Calculated properties

Q: What does CCSD(T)//ωB97X-D3(BJ) give for the gas-phase ligand-exchange reaction MoOCl₄ + AlH₃ → MoH(O)Cl₃ + AlH₂Cl (remark: not checked against measurements)?
A: The H(products) − H(reactants) at 298 K is -115.7 kJ/mol.

Q: What does CCSD(T)//PBE0-D3(BJ) give for the gas-phase reaction Al(C2H5)2Cl → Al(C2H5)(CH2)Cl + CH3 (remark: not checked against measurements)?
A: The 298 K enthalpy of reaction is 339.7 kJ/mol.

Task: estimate the ωB97M-V//ωB97X-D3(BJ) result for the silyl-transfer reaction WCl₅ + SiH₂Cl₂ → W(SiHCl₂)Cl₄ + HCl in the gas phase (remark: not checked against measurements; strong spin-orbit coupling is left out).
Answer: H(products) − H(reactants) at 298 K 61.3 kJ/mol, ΔG_rxn (100 °C, 1 bar) 66.6 kJ/mol, ΔG_rxn (200 °C, 1 bar) 68.1 kJ/mol, ΔG_rxn (300 °C, 1 bar) 69.5 kJ/mol and ΔG_rxn (400 °C, 1 bar) 70.8 kJ/mol

Task: estimate the r²SCAN+rVV10//PBE0-D3(BJ) result for the gas-phase reaction Ni(CH2CHCH2)2 → Ni(CH2CHCH2) + CH2CHCH2 (remark: not checked against measurements).
Answer: 298 K enthalpy of reaction 359.2 kJ/mol

Task: estimate the r²SCAN-D4//ωB97X-D3(BJ) result for the gas-phase insertion CuCl + SiH2 → Cu(SiH2Cl) (remark: the same calculation in ωB97M-V missed its lab check on transition metals' reaction enthalpies).
Answer: H(products) − H(reactants) at 298 K -288.7 kJ/mol

Q: What does CCSD(T)//PBE0-D3(BJ) give for the gas-phase reaction MoH2Cp2 → MoH2Cp + Cp (remark: not checked against measurements; a ground state's spin is unsure)?
A: The 298 K enthalpy of reaction is 523.9 kJ/mol.

Q: What does CCSD(T)//ωB97X-D3(BJ) give for the gas-phase conversion of Rh(CH₂CHCH₂)(CO)₂ to Rh(NH₂NH)(CO)₂ via protonolysis by N₂H₄ with release of CH₃CHCH₂ (remark: the same calculation in ωB97M-V missed its lab check on transition metals' reaction enthalpies)?
A: The H(products) − H(reactants) at 298 K is 19.9 kJ/mol.

Q: What does ωB97M-V//PBE0-D3(BJ) give for the gas-phase reaction Mo(C6H6)(CO)3 → Mo(C6H6)(CO)2 + CO (remark: this method missed its lab check)?
A: The 298 K enthalpy of reaction is 202.0 kJ/mol.

Task: estimate the PW6B95-D3(BJ)//ωB97X-D3(BJ) result for the gas-phase reaction HfI4 + SiH(NH2)3 → HfHI3 + SiI(NH2)3 (second reactant: a molecular model of a hydride on nitride; surface modeled: silicon nitride) (remark: not checked against measurements).
Answer: H(products) − H(reactants) at 298 K 99.5 kJ/mol

Task: estimate the ωB97M(2)//PBE0-D3(BJ) result for the gas-phase reaction CH3CCN(CH3)CH3 → CH3N(CH3)CCCH2 + H (remark: not checked against measurements).
Answer: 298 K enthalpy of reaction 369.9 kJ/mol

Task: estimate the CCSD(T)//PBE0-D3(BJ) result for the gas-phase reaction Hf(nBu)(NMe2)3 → HfH(NMe2)3 + C4H8 (C4H8: 1-butene) (remark: not checked against measurements).
Answer: molar enthalpy of reaction, Δ_rH_m, at 298 K 109.3 kJ/mol

Task: estimate the ωB97M-V//PBE0-D3(BJ) result for the gas-phase reaction cyclo[C(CH2CH3)(SiCl3)CHCHCHCH] → cyclo[C(SiCl3)CHCHCHCH] + C2H5.
Answer: 298 K enthalpy of reaction 295.4 kJ/mol

Task: estimate the PBE0-D3(BJ) result for the gas-phase reaction MoO2(acac)2 → MoO2(CH3C(O)CHC(CH2)O) + Hacac (Hacac: acetylacetone (enol), acac: acetylacetonate) (remark: not checked against measurements).
Answer: 298 K enthalpy of reaction 185.3 kJ/mol and ΔS at 298 K and 1 bar 188 J/(mol K)

Task: estimate the PW6B95-D3(BJ)//ωB97X-D3(BJ) result for the gas-phase insertion AlCl3 + SiCl2 → Al(SiCl3)Cl2.
Answer: H(products) − H(reactants) at 298 K -87.1 kJ/mol

Q: What does ωB97M-V//ωB97X-D3(BJ) give for the gas-phase reaction Ru(TMM)(CO)₂ + SiH₂Cl₂ → RuH(SiHCl₂)(TMM)(CO)₂ (tmm: trimethylenemethane) (remark: this method missed its lab check on transition metals' reaction enthalpies; a species has a lower, rearranged form; the bond is only partly broken in the product)?
A: The H(products) − H(reactants) at 298 K is -131.9 kJ/mol, the ΔG_rxn (100 °C, 1 bar) is -64.3 kJ/mol, the ΔG_rxn (200 °C, 1 bar) is -45.4 kJ/mol, the ΔG_rxn (300 °C, 1 bar) is -26.5 kJ/mol and the ΔG_rxn (400 °C, 1 bar) is -7.8 kJ/mol.

Q: What does PBE0-D3(BJ)//ωB97X-D3(BJ) give for the gas-phase oxidative addition Ir(C2H4)Cp + HI → IrH(C2H4)CpI (remark: the same calculation in ωB97M-V missed its lab check on transition metals' reaction enthalpies)?
A: The H(products) − H(reactants) at 298 K is -232.9 kJ/mol.